Calculations on BaCoF6 (R-3m) with derived from the RPA on formation and cohesion (on r2SCAN's orbitals) yield a formation energy per F atom by the RPA of -3.55 eV.